First-principles data

With LAK on r2SCAN geometries, we obtain for an O atom (bonded to 1 In, 1 Ga and 1 Zn; 3.99 Å from the defect) at interstitial H (charge +1; as a hydroxyl; nearest metals In at 2.6 Å, Ga at 2.7 Å, Zn at 2.7 Å, Zn at 2.8 Å and Ga at 3.0 Å) in non-crystalline InGaZnO4 (remark: such values missed their lab check; a learned potential made the glass) a quadrupole coupling C_Q of ¹⁷O of 2.24 MHz.